Calculated properties

Q: What does PBEsol give for ordered Hf0.5Zr0.5O2 (space group No. 88) (uniaxial strain ∥ [001]: +2.4%)?
A: The mean electron mass is 0.87 m_e.